Computed values

PBEsol on HSE06 geometries predicts that interstitial Ir in monoclinic HfO2 [P21/c] (charge +2, spin 1/2, about Ci symmetry, nucleus: Hf with 7 O at 2.02 to 2.29 Å, 4.73 Å from the atom with the most spin, mean of 2 alike) (remark: hardly checked against measurements for such a metal; the isotropic part lacks core polarization) has an isotropic ¹⁷⁷Hf hyperfine coupling a of 8.10 MHz and an axial ¹⁷⁷Hf hyperfine coupling b (A∥ = a + 2b) of 1.84 MHz.